Computed values

formula, space group, system, method, remark, result
Pb3NiN2O, No. 123, -, LDA, doubtful: it includes the strain energy of another functional's geometry, E_form -0.07 eV per atom
hcp Ar, P63/mmc, at 2 GPa, r2SCAN+D3(BJ), -, orientationally averaged effective hole mass (harmonic average) 2.024 m_e